Crystal	Symmetry	System	Functional	Remark	Change in work of separation per Si solute atom vs. the undoped crystal, without surface relaxation [eV]	Peak cohesive stress in unrelaxed cleavage, approximated by the stress at r2SCAN's peak-stress opening [GPa]	Peak traction change Δσ_max/σ_max,0 relative to the pure crystal (estimated at the r²SCAN peak opening) [%]
CoSi₂	Fm-3m, #225	decohesion at a (111) layer of silicon atoms substituting for cobalt, fluorite-type structure, 2.05 Si per nm² or 1 per 4 primitive cells of the plane, neutral cell, cut between atomic planes 1.53 Å apart, with Si outermost on both sides	RPBE on rescaled r²SCAN geometries	not checked against measurements	-0.60	24.8	-1.6